When Ni3SeO6 in R3 is calculated with BLYP (remark: not the ground state), the net magnetization is 0.60 μB/atom.
We ran DFT (PBE) on Co3PdPt2 in P3m1 (on the lattice of Co3PdNi2) and found that its net magnetization is 1.02 μB/atom.
We ran LAK on FeMo3N4 in P2/m and found that its net magnetization is 0.44 μB/atom.
When MnZnTe2 in R3m is calculated with DFT (PBE) (remark: not the ground state), the net magnetization is 1.24 μB/atom.
When MoTiLi2O4 in P-6m2 is calculated with DFT (PBEsol) (remark: doubtful), the net magnetization is 0.07 μB/atom.
We ran r2SCAN meta-GGA on ordered AgCoAl0.5Ga0.5O3 in Pmm2 (ferromagnetic configuration) and found that its net magnetization is 0.50 μB/atom.
We ran DFT (PBEsol) on FeNaKF4 in I4mm (+2% [001] uniaxial strain, lateral dimensions fixed) and found that its net magnetization is 0.00 μB/atom.
When half-Heusler NiTbSb is calculated with DFT (PBEsol), the net magnetization is 2.00 μB/atom.
We ran DFT (PBE) on TeCr3O8 in Pm and found that its net magnetization is 0.50 μB/atom.
We ran DFT (PBEsol) on Al2RuLa3O9 in Cmmm and found that its net magnetization is 0.03 μB/atom.
When InFeCo2 in Fm-3m (lattice parameters set to Co2FeAl values) is calculated with DFT (PBEsol), the net magnetization is 1.24 μB/atom.
We ran r2SCAN meta-GGA on Ta2FeRbO7 in Pmc21 and found that its net magnetization is 0.00 μB/atom.
When Cu2AgCo2 in R-3m (under +2.25% shear between [0001] and [1-100]) is calculated with vdW-DF, the net magnetization is 0.63 μB/atom.
We ran DFT (PBE) on NaCl-type ErS (remark: not the ground state) and found that its net magnetization is 1.12 μB/atom.
As measured, PdFe (disordered fcc, Fm-3m) has a saturation moment per atom of 1.5 μB (298 K, atomically disordered). We ran DFT-LDA on PdFe in P-3m1 and found that its net magnetization is 1.54 μB/atom.
When Al3Ru2Ti3 in Pmm2 is calculated with DFT (PBE), the net magnetization is 0.07 μB/atom.
We ran LDA (VWN) on VHf in P-6m2 (at 20 gigapascals) and found that its net magnetization is 0.00 μB/atom.
We ran DFT-LDA on MnB4 in Pnnm (spins ferromagnetic) and found that its net magnetization is 0.08 μB/atom.
We ran PBE+U on MnSb2O4 in P42/mbc and found that its net magnetization is 0.00 μB/atom.
We ran DFT (PBEsol) on Co2Ir in I4/mcm (remark: doubtful) and found that its net magnetization is 1.17 μB/atom.
We ran DFT (PBE) on Co2LaCeSi2 in P4mm (biaxial ε_∥ = +1%, (001) plane) and found that its net magnetization is 0.24 μB/atom.
We ran DFT (PBE) on Pt5Cr3Ta4 in Amm2 and found that its net magnetization is 0.00 μB/atom.
We ran DFT (PBE) on Ti2BiSbO6 in Cm and found that its net magnetization is 0.17 μB/atom.
We ran r2SCAN meta-GGA on CrPtS4 in P2/m (+3% biaxial strain in the (100) plane) and found that its net magnetization is 0.44 μB/atom.